DFT results

DFT (r2SCAN) predicts that β-B3H12Y has an energy offset between the first and second valence bands of 0.00 eV.
r2SCAN+rVV10 predicts that monoclinic Cs2SiTe4 [C2/m] has an energy offset between the first and second valence bands of 0.09 eV.